Computed values

r²SCAN with HSE06's shift predicts that As₇Sb₄₀Se₂₂S₃₁ glass (remark: a learned potential made the glass) has a refractive index at 1550 nm of 3.201.